1. Ag4Bi3InSb4 [Pm, #6]: optB88-vdW density of states N(E) averaged over approximately E_F ± 0.4 eV 0.433 states/eV per atom
2. Ta4HfNb3C4 [P1]: HSE06 density of states N(E) averaged over approximately E_F ± 0.4 eV 0.272 states/eV per atom, formation energy referenced to the C2/m phases of TaNbC and TaHfC -1.050 meV per atom
3. SnMo3S2Se6 [P3m1]: vdW-DF-cx+SOC density of states N(E) averaged over approximately E_F ± 0.4 eV 0.190 states/eV per atom
4. As2Ba2Be [Cmc2_1, #36]: HSEsol density of states N(E) averaged over approximately E_F ± 0.4 eV 0.066 states/eV per atom
5. BCTi2 [P-3m1, #164]: SCAN density of states N(E) averaged over approximately E_F ± 0.4 eV 0.349 states/eV per atom
6. Mo3Co [Pm-3n]: PBEsol+SOC density of states N(E) averaged over approximately E_F ± 0.4 eV 1.146 states/eV per atom, maximum local spin moment 1.010 μB, largest orbital moment magnitude on any atom 0.080 μB
7. MnPb2 [I4/mcm, #140]: r2SCAN+SOC (remark: not the ground state) density of states N(E) averaged over approximately E_F ± 0.4 eV 0.585 states/eV per atom, maximum local spin moment 4.067 μB, largest orbital moment magnitude on any atom 0.047 μB
8. Hf4InNb4Zn [Cmmm, #65]: BEEF-vdW density of states N(E) averaged over approximately E_F ± 0.4 eV 0.949 states/eV per atom, formation energy referenced to the I4/mmm phases of Hf2Nb2In and Hf2Nb2Zn 8.637 meV per atom
9. V5NbC2N4 [Amm2], on the lattice of Ta5NbC2N4: optB86b-vdW density of states N(E) averaged over approximately E_F ± 0.4 eV 0.444 states/eV per atom
10. Ag2Co3PtSc2 [Fmmm, #69]: PBEsol density of states N(E) averaged over approximately E_F ± 0.4 eV 0.864 states/eV per atom, spin polarization near E_F -78.07 %, Hill shear modulus 73.58 GPa, Young's modulus E in the Hill approximation 190.8 GPa, maximum phonon frequency at Γ (simulation cell) 284.9 cm-1, maximum local spin moment 1.107 μB
11. Al3MgSr2 [Cm, #8]: HSE06 density of states N(E) averaged over approximately E_F ± 0.4 eV 0.374 states/eV per atom
12. MoPt4V [Pmmm, #47]: PBEsol density of states N(E) averaged over approximately E_F ± 0.4 eV 0.653 states/eV per atom
13. AgCd2Ir2Mg [I4mm, #107]: r2SCAN density of states N(E) averaged over approximately E_F ± 0.4 eV 0.424 states/eV per atom, maximum phonon frequency at Γ (simulation cell) 292.6 cm-1, formation energy referenced to the P4/mmm phases of Mg3Ir2Ag and Cd3Ir2Ag -2.315 meV per atom
14. Ag3O4Sb [P-43n, #218], ε_[110] = +2%, uniaxial: LAK density of states N(E) averaged over approximately E_F ± 0.4 eV 0.350 states/eV per atom
15. Au2KTe2Tl [C2/m, #12]: TM density of states N(E) averaged over approximately E_F ± 0.4 eV 0.060 states/eV per atom
16. AlCu2Mg8Zn [P422, #89]: PBEsol density of states N(E) averaged over approximately E_F ± 0.4 eV 0.366 states/eV per atom